Computed values

Compound & Space group & Case & Method & Result \\
\hline
K$_{4}$CdCl$_{6}$ & R$\bar{3}$c, #167 & +3% (0001) biaxial strain & GGA-PBEsol & energy relative to the unstrained cell 4.481 meV/atom; mean in-plane stress, positive in tension 0.915 GPa \\
CaRuO4 & I41/amd & -1% biaxial strain in the (001) plane & MACE-MPA-0 (machine-learned potential) & energy relative to the unstrained cell 1.068 meV/atom; mean in-plane stress, positive in tension -1.136 GPa \\
C4H4GaI3N2 & P-1 & +0.8% biaxial strain in the (001) plane & rVV10 & energy relative to the unstrained cell 0.136 meV/atom; mean in-plane stress, positive in tension 0.148 GPa \\
Cd5Hg3Se6Te2 & R3m & -0.75% uniaxial strain along [1-100] & Stillinger-Weber (force field) & energy relative to the unstrained cell 0.312 meV/atom; uniaxial stress, positive in tension -0.437 GPa \\
CoPt$_{7}$ & Fm$\bar{3}$m, #225 & -1% (001) biaxial strain & SevenNet-0 (machine-learned potential) & energy relative to the unstrained cell 1.391 meV/atom; mean in-plane stress, positive in tension -1.502 GPa \\
RbKSrCr$_{2}$O$_{8}$ & R3m, #160 & +3% (0001) biaxial strain & SevenNet-0 (machine-learned potential) & energy relative to the unstrained cell 5.209 meV/atom; mean in-plane stress, positive in tension 1.642 GPa \\
NiAs-type ScTe & P63/mmc & -0.5% biaxial strain in the (10-10) plane & SevenNet-0 (machine-learned potential) & energy relative to the unstrained cell 0.313 meV/atom; mean in-plane stress, positive in tension -0.393 GPa \\
Cs$_{2}$SiH$_{6}$ & Fm$\bar{3}$m, #225 & uniaxial strain ∥ [001]: +2%, transverse dimensions constant & MS2 & energy relative to the unstrained cell -0.083 meV/atom; uniaxial stress, positive in tension 0.559 GPa \\